PBEsol predicts that orthorhombic Zn3Mn (Cmmm) (remark: not the ground state) has a density of states within about 0.2 eV of the Fermi level of 0.631 states/eV per atom, a mean Fermi velocity of 3.930 10⁵ m/s, a spin polarisation near the Fermi level of -44.21 % and a largest spin moment on one atom of 2.751 μB. Measurements on Zn3Mn (α) find an ordered moment of 2.5 μB (for Mn, neutron diffraction).
PBEsol gives rhombohedral GaInNAs (R3m) a density of states within about 0.2 eV of the Fermi level of 0.303 states/eV per atom.